DFT results

We ran GLLB-SC on SrPbCl6 in R-3 and found that its theoretical smallest direct gap is 3.307 eV.